DFT results

Pd3Se (Cmcm), (111) surface by r²SCAN+rVV10 => surface energy 1.13 J/m^2
Pt3TiSc2 (Immm, No. 71), (110)-oriented surface by DFT (PBEsol) => surface energy 1.68 J/m^2